Simulation summary

transition-state theory on ωB97M-V//r2SCAN+rVV10 gives the reaction O-H* + Hf(NMe2)4 → O-Hf(NMe2)3* + HNMe2 (Hf(NMe2)4 = tetrakis(dimethylamido)hafnium) on methylated amorphous SiO2 (a model of SiOCH), with 2.8 Si-CH3 and 1.4 OH per nm² (1.45 nm² cell, gas at 10 Pa) (remark: r2SCAN+rVV10 missed its lab check on sticking probabilities; an upper limit; no saddle was found; one patch of a glass that a learned potential made; the slab may have a lower form) a log10 of the net rate per site in s⁻¹, ignoring competing reactions (150 °C) of 4.1, a log10 of the net rate per site in s⁻¹, ignoring competing reactions (250 °C) of 4.1, a log10 of the net rate per site in s⁻¹, ignoring competing reactions (350 °C) of 4.0 and a log10 of the net rate per site in s⁻¹, ignoring competing reactions (450 °C) of 4.0.